Simulation summary

According to HSE06, an O vacancy with added NH near the interface of amorphous SiO2 on β-Ga2O3(-201) (1.0 Å into the β-Ga2O3 from interface 1) (remark: one site in one model; the passivant doesn't stay bonded at the defect; this method missed its lab check) has an isotropic N-14 hyperfine coupling constant of the atom with the largest spin density, charge state +4 of 31.1 MHz.
According to HSE06, an Al vacancy near the interface of Al2O3 on Al0.25Ga0.75N(0001) (3.4 Å into the Al0.25Ga0.75N from interface 1, the Ga face, (0001), of Al0.25Ga0.75N against Al2O3, at a site bonded to 4 N) (remark: one site in one model; this method missed its lab check) has an isotropic N-14 hyperfine coupling constant of the atom with the largest spin density, charge state -1 of 18.7 MHz.
According to HSE06, N_O near the a-HfO₂/a-InGaZn₄O₇ interface (1.7 Å into the amorphous HfO2 from interface 2, at a site bonded to 3 Hf) (remark: one site in one model; this method missed its lab check) has an isotropic N-14 hyperfine coupling constant of the atom with the largest spin density, charge state 0 of 19.9 MHz.
According to HSE06, an O vacancy with added N near the interface of amorphous Al2O3 on β-Ga2O3(-201) (0.7 Å into the amorphous Al2O3 from interface 2) (remark: one site in one model; this method missed its lab check) has an isotropic N-14 hyperfine coupling constant of the atom with the largest spin density, charge state +2 of 34.9 MHz.
According to HSE06, an O vacancy with added NH near the interface of monoclinic HfO₂(001) on amorphous SiO₂ (0.7 Å into the monoclinic HfO2 from interface 1) (remark: one site in one model; the passivant doesn't stay bonded at the defect; this method missed its lab check) has an isotropic N-14 hyperfine coupling constant of the atom with the largest spin density, charge state +3 of 32.8 MHz.
At the HSE06 level, substitutional N on an O site with added H near the amorphous HfO₂/amorphous In₂O₃ interface (2.3 Å into the amorphous In2O3 from interface 1) (remark: one site in one model; the passivant doesn't stay bonded at the defect; this method missed its lab check) shows an isotropic N-14 hyperfine coupling constant of the atom with the largest spin density, charge state +3 of 27.6 MHz.
According to HSE06, missing O atom with N added, near the boundary of amorphous ZrO₂ on amorphous SiO₂ (1.2 Å into the amorphous ZrO2 from interface 1) (remark: one site in one model; the defect moves or rebonds away from this site; this method missed its lab check) has an isotropic N-14 hyperfine coupling constant of the atom with the largest spin density, charge state +2 of 24.9 MHz.
At the HSE06 level, interstitial O near the HfO₂/GaN(0001) interface (1.0 Å into the amorphous HfO2 from interface 1, the Ga face, (0001), of GaN against HfO2, bonded to 2 Ga + 1 N at charge +2, bonded to 1 Ga + 2 Hf at charge -2) (remark: one site in one model; its depth differs with its charge; this method missed its lab check) shows an isotropic N-14 hyperfine coupling constant of the atom with the largest spin density, charge state +2 of 20.9 MHz.
According to HSE06, N_O near the a-HfO₂/a-InGa₃Zn₂O₈ interface (0.6 Å into the amorphous InGa3Zn2O8 from interface 1, at a site bonded to 1 Ga + 1 Hf + 1 Zn) (remark: one site in one model; this method missed its lab check) has an isotropic N-14 hyperfine coupling constant of the atom with the largest spin density, charge state 0 of 26.3 MHz.